At the DFT-r2SCAN level, Zr2Ni2AlBi (I-42d, #122) shows a first-order pressure coefficient of the electronic gap of 6.8 meV/GPa, a theoretical bandgap volume deformation potential α_V of -0.84 eV, a theoretical logarithmic volume derivative of the minimum direct bandgap of -1.00 eV and a bulk modulus of 124 GPa.
At the DFT-r2SCAN level, LiPdGaF6 (P-31c) shows a first-order pressure coefficient of the electronic gap of 7.2 meV/GPa, a theoretical bandgap volume deformation potential α_V of -0.62 eV, a theoretical logarithmic volume derivative of the minimum direct bandgap of -0.55 eV, a volume scaling exponent of the magnetic moment of -0.01 and a bulk modulus of 85.7 GPa.
According to r²SCAN+rVV10, Ba8As3P2 (P2/m, #10) has a first-order pressure coefficient of the electronic gap of 110 meV/GPa, a theoretical bandgap volume deformation potential α_V of -2.27 eV, a theoretical logarithmic volume derivative of the minimum direct bandgap of 0.34 eV, a volume scaling exponent of the magnetic moment of -0.01 and a bulk modulus of 20.6 GPa.
According to DFT-r2SCAN, BaSn(SO4)2 (P-3, #147) has a first-order pressure coefficient of the electronic gap of 27.2 meV/GPa, a theoretical bandgap volume deformation potential α_V of -0.66 eV, a theoretical logarithmic volume derivative of the minimum direct bandgap of -0.04 eV and a bulk modulus of 24.4 GPa.